First-principles data

Q: What does r2SCAN give for Al6 Cd1 Ga3 Hg3 Ir8 Pd3 [Pmm2]?
A: The decomposition energy (negative if stable) is 15 meV per atom.

Q: What does r2SCAN give for YMgAlSiO6 [Ibca]?
A: The decomposition energy (negative if stable) is 31 meV per atom.

Task: estimate the r2SCAN+rVV10 result for O11 P2 W2 [Pnma].
Answer: decomposition energy (negative if stable) 47 meV per atom

Q: What does r2SCAN give for lithium antimonate [C2/m]?
A: The decomposition energy (negative if stable) is 16 meV per atom.